{"compound": "planar-constrained hexagonal h-AlN with 8.33% of the cations replaced by Mg and 8.33% by Hf", "system": "clamped to the wurtzite phase's (0001) plane at -1% biaxial strain, one quasi-random Al40Mg4Hf4N48 cell", "method": "r²SCAN", "remark": "not checked against measurements", "lattice constant a [Å]": 3.143, "lattice constant c [Å]": 4.550}
{"compound": "perovskite-phase NaTaO3", "system": "(001) film at +2% biaxial strain, space group Cm, pseudocubic axes a ≤ b", "method": "GGA-PBEsol", "remark": "not checked against measurements", "lattice constant a [Å]": 3.968, "lattice constant b [Å]": 3.968, "lattice constant c [Å]": 3.864, "volume per formula unit [Å³]": 60.85, "mean bond angle at the anions that join octahedra [degrees]": 161.7}
{"compound": "planar-constrained hexagonal h-GaN with 16.7% of the cations replaced by Zn and 16.7% by Si", "system": "clamped to the wurtzite phase's (0001) plane at 0% biaxial strain, one quasi-random Ga32Zn8Si8N48 cell", "method": "LDA", "remark": "not checked against measurements", "lattice constant a [Å]": 3.124, "lattice constant c [Å]": 5.006}